{"compound": "monoclinic AgInOS", "space_group": "P2/m", "method": "PBE0", "remark": "doubtful: the cell and its end members may not have kept one structure", "ΔE_mix vs. R-3m AgInO2 and R-3m AgInS2 [meV per atom]": 121.9}